Calculations on the etch step (*O)SiF3 + ClF3(g) → *OClF2 + SiF4(g) (ClF3 breaking the last Si-O back bond; once the site has reacted with 2 HF) on low-cristobalite SiO2(101) surface with 4.9 F per 100 Å² (simulation cell of 1.63 nm²) with HSE06-D3(BJ)//r2SCAN+rVV10 with a ωB97M-V cluster correction (remark: r2SCAN+rVV10 missed its lab check on barriers; a higher saddle may lie on the way; a lower path may exist; other bonds change too; the saddle may be that of another motion) yield a ΔE‡ relative to the adsorbed reactants of 1.21 eV, an ETS (relative to separated reactants) of 0.83 eV, a reverse barrier from the adsorbed products of 1.08 eV and an overall activation energy (maximum energy rise from any state to any later state, desorption included) of 1.21 eV.
Calculations on wurtzite GaN with Li on 8.33% of the cation sites and Zr on 16.7% of the cation sites (stress-free, one quasi-random Ga36Zr8Li4N48 cell, single domain) with hybrid DFT (HSE06) (remark: not checked against measurements) yield a C11 of 284 GPa, a C12 of 123 GPa, a C13 of 103 GPa, a C33 of 247 GPa and a C44 of 79 GPa.
With hybrid DFT (HSE06), we obtain for the complex formed by a Li-for-Mg substitution and a Na-for-Mg substitution in MgO (magnesium oxide) (charge 0, spin 1, about C2v symmetry, nucleus: Mg with 6 O at 2.03 to 2.13 Å, 2.03 Å from the atom with the most spin, mean of 2 alike) (remark: HSE06, which gave the structure, may spread the hole too far; the isotropic part lacks core polarization) a ²⁵Mg principal hyperfine coupling constant of smallest magnitude of 1.49 MHz, a magnesium-25 hyperfine interaction along the principal axis of second-strongest coupling of 2.12 MHz and a largest-magnitude principal value of the ²⁵Mg hyperfine tensor of 2.14 MHz.
With harmonic transition-state theory on RPBE//rev-vdW-DF2, we obtain for the surface step Hf(NH)Cl* + H* → Hf(NH)* + HCl* on the Hf/N-terminated (100) face of HfN (remark: freeing the products takes more than this barrier; the path's real top is probably higher; only an estimate, as no saddle converged; a reactant or product has no intact minimum) a 200 °C forward rate constant per site at unit coverages, log10(k/s⁻¹) of -17.8, a 300 °C forward rate constant per site at unit coverages, log10(k/s⁻¹) of -12.2 and a 400 °C forward rate constant per site at unit coverages, log10(k/s⁻¹) of -8.2.
Calculations on the complex formed by a Zn-for-Ga substitution and a Zn-for-Ga substitution in GaN (gallium nitride) (charge 0, spin 1, about Cs symmetry, nucleus: Ga with 4 N at 1.92 to 1.96 Å, 3.83 Å from the atom with the most spin) with hybrid DFT (HSE06) (remark: probably depends on the cell's size; the isotropic part lacks core polarization) yield an isotropic hyperfine parameter a(⁶⁹Ga) of -38.8 MHz and a dipolar hyperfine coupling T(⁶⁹Ga) (A∥ = A_iso + 2T) of 0.93 MHz.
Calculations on P63mc 4H-SiC with 0.781% substitution of C by Al (3.8×10²⁰ cm⁻³) (periodic array of neutral dopants, site beside 4 Si (quasi-cubic), at the undoped r2SCAN lattice, a competing form, moved to the site beside 4 Si (hexagonal), site symmetry 3m) with DFT (r2SCAN) (remark: not checked against measurements) yield an energy above the most stable configuration (3m site symmetry) of 0.01 eV, an interatomic distance from Al averaged over its first nearest neighbors (1NN) of 2.206 Å, a distance from Al to its closest neighboring atom of 2.197 Å, a max. Al NN distance of 2.209 Å, a magnitude of the Al off-centring from the lattice site of 0.03 Å and a total moment μ_tot per dopant of 1 Bohr magnetons.
Calculations on a Sn adatom on Rh(110) with transition-state theory on RPBE with PBEsol's prefactor (remark: the same calculation in r2SCAN+rVV10 missed its lab check on barriers) yield a hopping rate per path in the second easiest direction at 25 °C of 7.3e-07 s⁻¹, a hopping rate per path in the second easiest direction at 100 °C of 0.0037 s⁻¹, a hopping rate per path in the second easiest direction at 250 °C of 63 s⁻¹ and a hopping rate per path in the second easiest direction at 400 °C of 14000 s⁻¹.
With HSE06 on r2SCAN+rVV10 geometries, we obtain for antipolar orthorhombic Pbca HfO2 with an yttrium cation fraction of 6.25% and a compensating oxygen-vacancy concentration of 1.56% of O sites (coherent with the (111) plane of the polar phase at +3% biaxial strain, in its own most stable orientation, one SQS supercell (Hf30Y2O63)) (remark: not checked against measurements) a relative energy (polar Pca2_1 film = 0) of 0.2 meV per formula unit.
Calculations on a Ga atom (bonded to 4 O; to 5 O without the defect; 2.19 Å from the defect) at an O vacancy (charge 0; the missing O was bonded to 1 In and 2 Ga; nearest metals Ga at 1.6 Å, In at 1.7 Å, Ga at 2.2 Å, Zn at 2.9 Å and In at 3.1 Å) in amorphous indium gallium zinc oxide with an atomic ratio of In:Ga:Zn = 2:3:1 with LAK on r2SCAN geometries (remark: such values missed their lab check; a learned potential made the glass) yield a ⁷¹Ga C_Q of 26.4 MHz.
With LAK on r2SCAN geometries, we obtain for a Ga atom (bonded to 4 O; 2.79 Å from the defect) at an O vacancy with one H 2.6 Å away (charge -1; as H on metal; the missing O was bonded to 4 Ga; the metals nearest to the vacant site are Ga at 1.5 Å, Ga at 1.8 Å, Ga at 2.3 Å, Ga at 2.3 Å and Ga at 3.3 Å) in amorphous Ga2O3 (a-Ga2O3) (remark: such values missed their lab check; a learned potential made the glass; metals trap two of the electrons) a ⁷¹Ga C_Q of -24.1 MHz.
Calculations on the complex formed by a Zn substitutional and interstitial Cr in Si (silicon) (defect charge +1, electron spin 3/2, point symmetry close to C_3v) with PBEsol on HSE06 geometries (remark: may be spin-contaminated) yield a spin population summed over all Cr atoms of 2.72 electrons, a spin population summed over all Si atoms of 0.34 electrons and a spin population summed over all Zn atoms of -0.06 electrons.
With r2SCAN+rVV10, we obtain for polar orthorhombic HfO2 (space group Pca2_1) with 6.25% of the cations replaced by Sr and 6.25% by Mo (zero stress, single Hf28Sr2Mo2O64 SQS, homogeneous polarization switching via the tetragonal phase) a cell volume per cation at the saddle point of 34.05 Å³ and a calculated bandgap (at the transition state) of 2.48 eV.
Calculations on an As-for-Se substitution in ordered Mg0.25Zn0.75Se (space group #215) (ordered alloy, elemental reference states for all atomic chemical potentials) with rev-vdW-DF2 with HSE06 band edges (remark: not checked against measurements) yield a defect formation energy at mid-gap of 1.93 eV and a ground-state defect charge for EF − EV = Eg/2 of -1 e.
Calculations on diffusion of interstitial C in V2N (divanadium nitride) (space group #162) (via kick-out of N by C, along the fastest direction [001], p(CH4) = p(H2) = 1 bar, assuming a dilute solution and no compound formation) with PBEsol + harmonic transition-state theory on rescaled r2SCAN geometries and vibrations (remark: not checked against measurements; the lowest interstitial has a host atom off its site, which may take a high barrier to reach; in the undisturbed crystal it would dissolve less, bind to vacancies more strongly and perhaps move faster; one saddle of the network is mostly a move of host atoms, with an assumed prefactor) yield a log₁₀ of the permeability Φ (atoms m⁻¹ s⁻¹) at 100 °C of -21.2.
With RPBE//rev-vdW-DF2, we obtain for the reaction NiCp(NO)* → Ni(Cp)* + NO* on Al-terminated Ni2Al3(10-11) (remark: it probably has a faster way to split; only an estimate, as no saddle converged; further bonds break past the saddle) an activation energy from the adsorbed reactant of 0.37 eV and a transition-state energy referenced to the vapor-phase reactant of -1.53 eV.
Calculations on the aqueous equilibrium [Ru(C2H8N2)2(H2O)2]³⁺ ⇌ [Ru(C2H8N2)2(OH)(H2O)]²⁺ + H⁺ (ligand, in any protonation state: ethylenediamine) with r2SCAN-D4/SMD//B3LYP-D4 with 12 explicit outer waters (remark: the same calculation in ωB97M-V/SMD missed its lab check; the method's mean absolute error on like measurements is 2.6 log units) yield a pKa (25 °C) of -0.6.
With DFT (r2SCAN), we obtain for vacancy-mediated migration of Fe in RhAl (rhodium aluminide) (space group #221) (occupying the Al lattice site, associated with a missing Al atom) (remark: not checked against measurements; activation energies built on it missed their lab check) an activation energy for migration in three dimensions of 2.56 eV and a highest transition-state energy among the impurity hops, referenced to the ground-state impurity–vacancy complex of 2.56 eV.
Calculations on Zr on C's site in C (space group Fd-3m) (in its lowest form at each charge) with hybrid DFT (HSE06) yield a relaxation volume ΔV_rel of the 0 charge state of 15.7 Å³, a slope of the defect formation energy versus biaxial strain in the (001) plane (tensile positive) for charge state 0 of -813 meV/%, a rate of change of the formation energy with uniaxial-stress tensile strain along [110], q = 0, lowest value over orientations of -522 meV/% and a rate of change of the formation energy with uniaxial-stress tensile strain along [110], q = 0, highest value over orientations of -283 meV/%.
Calculations on interstitial O near the interface of SiO2 on the polar faces of 4H-SiC (0.3 Å into the 4H-SiC from interface 1, the Si face, (0001), of 4H-SiC against SiO2, bonded to 1 C + 1 Si at charge 0, bonded to 2 Si at charge -2) with DFT (r2SCAN) (remark: one site in one model; one charge is only metastable; its rebonding leaves an atom further out short of a bond; the same calculation in HSE06 missed its lab check) yield an ε(0/-1) − E_VBM, 4H-SiC of 2.66 eV.
Calculations on a vacancy of Y in cubic Y2O3 (space group Ia-3) (on the Y site with 6 O neighbours at a mean 2.28 Å, net spin 1 μB at charge 0 and 0 μB at charge -1) with HISS + one-dimensional multiphonon theory with HSE06 coupling (remark: one charge is never the lowest (negative U); the host also self-traps holes; from an extrapolated curve; such values missed their lab check badly, and real capture can be far faster) yield a σp (direct multiphonon, 300 K, q = -1) of 2.2e-15 cm².
With hybrid DFT (HSE06), we obtain for the complex formed by a Ga-for-Ge substitution and an O vacancy in rutile germania (charge 0, spin 1/2, about Cs symmetry, nucleus: O with 3 Ge at 1.87 to 1.93 Å, 1.93 Å from the atom with the most spin, mean of 2 alike) (remark: this charge is never the stable one) an a_iso(¹⁷O) of -73.1 MHz, an anisotropic part b of the ¹⁷O hyperfine interaction (A∥ = a_iso + 2b) of -7.82 MHz, a ¹⁷O quadrupole coupling constant of 7.91 MHz, an asymmetry of the EFG tensor of 0.10, a Voronoi spin population of the atom of 0.058 electrons and a s-projected spin magnetization within the atom's PAW sphere of 0.008 electrons.
With rev-vdW-DF2, we obtain for the reaction SiH3CH3* → SiH2CH3* + H* on Si-terminated MnP-type RhSi(011) (axes b < a < c) precovered with 20.2 Rh per nm² (1.58 nm² cell) (remark: this method missed its lab check on clean surfaces' barriers; the saddle has no imaginary mode on a rigid slab; the saddle is mainly another motion than the bond's breaking; further bonds break past the saddle; it binds differently on the clean surface) a transition-state destabilisation relative to the clean surface, both energies referenced to the gas (positive = less stable) of -0.76 eV.
With PBEsol ΔSCF on r2SCAN geometries, we obtain for N on As's site next to Sn on Ga's site in zinc-blende GaAs (space group F-43m) (charge -1, atom: Sn with 3 As at 2.70 to 2.71 Å and 1 N at 2.80 Å, part of the defect) (remark: such values missed their lab check, which had only other elements; one k-point can split like atoms by about 0.3 eV) a Sn 3d XPS chemical shift vs. Sn on the Ga site (q = +1) of -1.36 eV.
Calculations on diffusion of interstitial Sb in RuSi (ruthenium monosilicide) (space group #221) with RPBE on r2SCAN geometries (remark: not checked against measurements) yield an activation energy for migration in three dimensions of 2.33 eV and a formation energy of the highest transition state for Sb migration, referenced to bulk Sb of 10.74 eV.
With hybrid DFT (HSE06), we obtain for the complex formed by a Ga-for-Zr substitution and a Ta-for-Zr substitution in monoclinic zirconium dioxide (space group #14) (charge-state-specific ground-state geometry) (remark: its two charges lie on unlike sites or axes; not checked against measurements) an acceptor ionization energy (-/0) of 4.85 eV, a dε(0/-1)/dP, referenced to the VBM of 11 meV/GPa and a rate of change with pressure of EC − ET for the (0/-1) level of -14 meV/GPa.
Calculations on the aqueous conversion of [VO(H3SiO4)2(H2O)3]⁺ (distorted octahedral, singlet, ligand bound by 2 O, protonated at O ×6) to [VO(H3SiO4)2(H2O)2]⁺ (square pyramidal, singlet, ligand bound by 2 O, protonated at O ×6) (balanced by liquid water; ligand, in any protonation state: silicate) with ωB97M-V/SMD//B3LYP-D4 with no outer waters (remark: not checked against measurements) yield a change in standard Gibbs free energy at 25 °C of 15.8 kJ/mol.
With HSE06 ΔSCF, we obtain for a Si atom (bonded to 1 H at 1.43 Å and 3 O at 1.60 to 1.64 Å; bonded to the added H; 3.0 Å into the amorphous SiO2 from the interface) at interstitial H (charge -1; 2.5 Å into the amorphous SiO2 from the interface) in a stack of amorphous Hf0.5Zr0.5O2 on amorphous SiO2 (remark: atoms' shifts narrowly missed their lab check; one small model of the interface; the frozen core made Si's shifts 12% too large in test molecules; not converged with the cell's size) a ΔEB(Si 2p) relative to the same atom in the defect-free system of -1.01 eV.
With transition-state theory on HSE06-D3(BJ)//r2SCAN+rVV10, we obtain for the reaction OH* + AcOH → OAc* + H2O (surface group's replacement) on hydroxylated (110) face of rutile SnO2 with 4.7 terminal OH and 4.7 bridging OH per nm² (A = 1.29 nm² per surface cell) (remark: not checked against measurements; sensitive to the slab's thickness) a log10(k/s⁻¹) from the adsorbed state at 300 °C of 3.1 and a log10(k/s⁻¹) from the adsorbed state at 400 °C of 4.3.
Calculations on a Zn atom (bonded to 4 O; 2.35 Å from the defect) at an O vacancy (charge 0; the missing O was bonded to 1 In and 3 Zn; nearest metals Zn at 1.9 Å, In at 2.2 Å, Zn at 2.3 Å, Zn at 2.3 Å and In at 3.3 Å) in a-In-Zn-O (cation ratio In:Zn = 2:1) with LAK on r2SCAN geometries (remark: such values missed their lab check; a learned potential made the glass; includes a lasting rearrangement of the glass) yield a ⁶⁷Zn quadrupolar coupling constant C_Q of 23.9 MHz.
With rev-vdW-DF2, we obtain for B-precovered Ru(10-15) (23.6 B per nm²) with adsorbed CH3NC(CH3)NCH2 (in-plane cell area 1.35 nm²) (remark: the surface itself rearranges; the search may have missed a lower arrangement of the layer) a net Bader charge of the adsorbate of -1.35 e, a work function shift upon adsorption of -1.26 eV and an ω_max of the adsorbate (harmonic) of 3066 cm-1.
Calculations on gaseous GaH3(NHMe2) (name: (dimethylamine)trihydridogallium) with G0W0@ωB97X-D3(BJ)//ωB97X-D3(BJ) (remark: not checked against measurements) yield a binding energy of occupied level 8 counted down from the HOMO, degenerate levels counted once of 17.1 eV, a binding energy of occupied level 9 counted down from the HOMO, degenerate levels counted once of 18.1 eV, a binding energy of occupied level 10 counted down from the HOMO, degenerate levels counted once of 22.2 eV, a binding energy of occupied level 11 counted down from the HOMO, degenerate levels counted once of 24.1 eV, a binding energy of occupied level 12 counted down from the HOMO, degenerate levels counted once of 24.7 eV and a binding energy of occupied level 13 counted down from the HOMO, degenerate levels counted once of 24.7 eV.
With hybrid DFT (HSE06), we obtain for a Ca-for-Al substitution in sapphire (aluminum oxide) (charge 0, spin 1/2, about C1 symmetry, nucleus: O with 4 Al at 1.87 to 2.15 Å and 1 O at 2.12 Å, 2.12 Å from the atom with the most spin) a principal component of A(¹⁷O) with the smallest absolute value of 14.6 MHz, an oxygen-17 hyperfine interaction tensor eigenvalue with the middle absolute value of 14.9 MHz, a largest-magnitude principal value of the ¹⁷O hyperfine tensor of -212 MHz and a core spin-polarisation contribution to A_iso(¹⁷O) of 63.4 MHz.